Computed values

Calculations on Fe2Rh5Pt (space group No. 139) with BLYP+SOC yield a magnetic moment of 1.0 μB per atom.